r²SCAN+rVV10 run on fluorinated β-Ga₂O₃(010), θ(F) = 11.6 nm⁻², top Ga atom (originally bonded to 3 F and 2 O) carrying 2 OiPr (the surface has 2 F fewer), 1.37 nm² supercell (remark: a state may be metastable; the surface is metastable, as it has a lower form) finished: Bader charge q of the gallium atom = 2.02 e, summed ligand Bader charge = -1.12 e, displacement of the Ga atom away from the surface = 0.09 Å, minimum Ga-surface bond length = 1.87 Å, number of remaining Ga–surface bonds = 3